Task: estimate the TASK result for tetragonal PbGeSi₁₄ in P4̄2m, no. 111.
Answer: calculated band gap 0.38 eV

Task: estimate the PBEsol result for Nb3WC4 in Pm-3m.
Answer: formation energy -0.43 eV per atom

Q: What does WC give for BiAlO3 in Pmm2 (at 6 GPa) (remark: doubtful)?
A: The volume is 11.4 Å³ per atom.

Q: What does PBE give for monoclinic ReNbSi₄ in C2/m, no. 12?
A: The volume is 13.9 Å³ per atom.